- α-cristobalite SiO2(101) with 4.9 Q³ silanols/nm², Zr atom (bonded to 4 Cl, and to 2 O of the surface) of intact adsorbed ZrCl4, areal coverage of 0.61 per square nanometer: HSE06 ΔSCF on r²SCAN+rVV10 geometries (remark: not checked against measurements; less sure for a transition metal in a compound) ΔEB(Zr 3d5/2) relative to Zr bound to 4 Cl in ZrCl4(g) -1.17 eV
- hydroxylated monoclinic ZrO2(-111) surface (4.5 bridging OH/nm²), Zr atom (in C9H17N2O3Zr; bonded to 2 N and 3 C, and to 2 O of the surface) of the adsorbed product of the step O-Zr(C5H5)(NMe2)2* + O3 → O-Zr(NMe2)2(C5H5O3)* (earlier: ZrCp(NMe2)3 binds at O-H and loses NMe2 as HNMe2), areal coverage of 0.75 per square nanometer: r²SCAN ΔSCF on r²SCAN+rVV10 geometries (remark: its lab check passed, but had no case like this; the product may have lower forms; less sure for a transition metal in a compound) Zr 3d5/2 binding energy shift relative to the substrate peak -0.78 eV, ΔBE_initial(Zr 3d5/2) vs. substrate peak -0.56 eV, Zr 3d5/2 core-level shift from the substrate line (final-state part only) -0.22 eV